DFT results

orthorhombic ordered Sc0.5In0.5N (Pmn21, No. 31), uniaxial [001] strain of +0.8% | r²SCAN+D3(BJ) | lowest ω_opt(Γ) (< 0 if imaginary) 98.13 cm⁻¹ | relative permittivity εr (electronic contribution, averaged over directions) 6.335 | long-wavelength index of refraction (isotropic average) 2.517
cubic CaHg5 (F-43m, No. 216) | PBE+D4 | volume 26 Å3/atom
cubic TaRu3 (Pm-3m, No. 221) | PBE | length of lattice vector a 3.897 Å | calculated density 13.58 g/cm3 | average distance from each atom to its closest neighbor 2.756 Å
orthorhombic BaCo2As4 (Fddd, No. 70) | PBE | total magnetic moment per atom 0.1 μB/atom
hexagonal Co2PBr (P-6m2, No. 187) | PBEsol | lowest ω_opt(Γ) (< 0 if imaginary) 55.26 cm⁻¹
CuAu-ordered Ga2SbAs (P-4m2), +1.6% biaxial strain in the (110) plane, other dimensions held | LDA | lowest ω_opt(Γ) (< 0 if imaginary) 64.88 cm⁻¹
Bi6Te5Se (P3m1) | PET-OMAD-S+D3(BJ) (machine-learned potential) | arithmetic mean of the Voigt and Reuss shear moduli 18.27 GPa | E_Hill 48.20 GPa | elastic stiffness coefficient c11 66.96 GPa | elastic stiffness coefficient c12 24.53 GPa | elastic stiffness coefficient c13 39.84 GPa | elastic stiffness coefficient c33 57.82 GPa
trigonal Ga5AlAs5Sb (P3m1, No. 156) | GFN1-xTB (tight binding) (remark: doubtful: the k-mesh, or the interpolation on it, may be too coarse) | longitudinal sound speed in the polycrystalline material 4.139 km/s | aggregate shear-wave velocity VS 2.021 km/s | Debye temperature ΘD from the average sound velocity 232.8 K
rhombohedral ordered Ge0.75Si0.25 (R3m, No. 160), -2.25% (0001) biaxial strain | PET-OMat-S (machine-learned potential) | volume 22 Å3/atom
tetragonal LuSc2AlN4 (I-4m2, No. 119) | AM05 | ΔEf -1.8 eV per atom
rhombohedral V4Fe3AgO12 (R-3, No. 148) | PBE+U | total magnetic moment per atom 0.8 μB/atom
tetragonal ordered Hf0.5Ti0.5C (P4/mmm, No. 123) | optB88-vdW | computed electronic band gap 0.0 eV
orthorhombic Pt2GaSb (Pmn21, No. 31) | SevenNet-0 (machine-learned potential) | bulk modulus B 124 GPa
tetragonal LaLuAl2O6 (I-42m, No. 121), +2% (001) biaxial strain, out-of-plane dimension fixed | SevenNet-l3i5 (machine-learned potential) | energy relative to the unstrained structure 10.04 meV per atom | average in-plane stress (tensile positive) 7.274 GPa
ZnGeO2 (Cmc21) | rev-vdW-DF2 | volume 12 Å3/atom
tetragonal ordered In0.5Al0.5As (P4/mmm, No. 123) | PBEsol | N(E) within ~0.2 eV of EF 0.504 states/eV per atom | average Fermi velocity 6.772 10⁵ m/s
rhombohedral Ti8C5 (R-3m, No. 166), -2.25% (0001) biaxial strain | PBE | volume 12 Å3/atom
orthorhombic HfMoTiO6 (Imm2, No. 44) | MACE-MPA-0 (machine-learned potential) | volume 10 Å3/atom
tetragonal In4GaAs2P3 (I-4m2, No. 119) | HSE06 | computed electronic band gap 0.8 eV
LuGaO3 (P3m1), -1.2% biaxial strain in the (0001) plane | RPBE+D3 | volume 13 Å3/atom
hexagonal Ta2CN (P-6m2, No. 187), uniaxial [0001] strain of +1.2% | SevenNet-0 (machine-learned potential) (remark: without LO-TO splitting) | highest optical phonon frequency at Γ 597 cm⁻¹
monoclinic Si2CGe (Cm, No. 8), -2% (010) biaxial strain | PBE (remark: doubtful: the k-mesh, or the interpolation on it, may be too coarse) | N(E) within ~0.2 eV of EF 0.177 states/eV per atom
trigonal In2NSb (P3m1, No. 156) | PBEsol | ΔEf 0.2 eV per atom
LuTaO4 (Pnc2) | PBE | energy relative to the ordered P2/c structure 31.33 meV per atom